Computed values

At the LDA level, zinc blende ZnS(110) surface (t_film = 11.4 Å) shows a calculated smallest direct gap of 2.290 eV. As measured, bulk ZnS (sphalerite, F-43m) has a band gap of 3.6 eV.